Computed values

DFT (LDA) run on ZrBrCl, neutral Br-on-Cl antisite in a sheet, 36-atom cell (remark: doubtful) finished: conduction band minimum below the vacuum level = 3.22 eV
DFT-r2SCAN run on orthorhombic iridium cobalt silicide (IrCo3Si2) (Pmc21), neutral antisite Ir on the Co sublattice (Ir_Co) (next to 4 Si), relative to the pure elements, supercell of 24 atoms finished: E_f = 0.00 eV
DFT-HSE06 run on AuCuSi (F-43m), (110) surface, 8.1 Å film (remark: doubtful) finished: DOS within ~0.2 eV of EF = 0.224 states/eV per atom
DFT-HSE06 run on tetragonal MoMnFeAl intermetallic (P4mm), vanadium-for-Mn substitution, 1 out of 8 finished: ΔE_sub = -1.16 eV
DFT-r2SCAN run on monoclinic PdAu3In2 intermetallic (C2/m), (100) face, t_film = 12.0 Å finished: work function φ = 4.44 eV
MACE-MPA-0 (machine-learned potential) run on hexagonal Mg2IrAl3 intermetallic (P63/mmc), (10-10) face, t_film = 9.1 Å finished: γ_surf = 0.97 J/m2
DFT-r2SCAN run on monoclinic As5Ga6P (Pm), Te-for-As substitution (Te_As) (site 3 of 5), 1 out of 10 finished: unit-cell parameter a = 6.981 angstrom, b = 4.033 angstrom, cell parameter along the c axis = 9.874 angstrom, average nearest-neighbor distance at the 4-coordinate dopant site = 2.688 angstrom, relative change in volume per atom = 3.830 %
HSE12 run on SrGe2I6 (C2/m), sheet, 1 layer finished: valence band maximum below the vacuum level = 6.76 eV